Within ωB97M-V//r²SCAN+rVV10, AlMe2(OiPr) adsorbed on amorphous SiO2 with 4.1 OH per nm² (coverage 0.69 per nm², reacted: split into AlC4H10O (on O) and CH3 (on Si), 1 Al-C bond opened) (remark: the same calculation in r2SCAN+rVV10 missed its lab check; one small patch, and a learned potential made the glass; counts from the monomer, though the vapour can be largely dimers; the surface is metastable, as it has a lower form; other products may be lower) is found to have a ΔE_ads, reactive, from the gas phase (exothermic < 0) of -2.26 eV.

Within RPBE-D3//r²SCAN+rVV10, CF₂ adsorbed on silicon (100)-(2×1) terminated with one F per dimer atom (coverage 0.85 per nm², reacted: its C on 2 Si, inserted into a surface bond, and in the surface 1 Si-Si bond opened) (remark: not checked against measurements; other products may be lower) is found to have a ΔE_ads, reactive, from the gas phase (exothermic < 0) of -2.19 eV.